{"compound": "interstitial H near the interface of amorphous Al2O3 on amorphous InGaZn4O7", "system": "3.9 Å into the amorphous InGaZn4O7 from interface 2, bonded to 1 O at charge +1, bonded to 1 In + 1 Zn at charge -1", "method": "TASK", "remark": "one site in one model; one charge is only metastable; includes a wider rearrangement of the stack; its depth differs with its charge; the same calculation in HSE06 missed its lab check", "(+1/0) charge transition level above the a-InGaZn4O7 VBM [eV]": 4.01}